r2SCAN+rVV10 run on CdZnSeS (P3m1), metal: Zn finished: reduction limit V_red (vs. Zn) = 0.10 V, first-step Zn uptake capacity = 186 mAh/g, oxidation potential vs. Zn metal = 0.92 V, first-step Zn extraction capacity = 139 mAh/g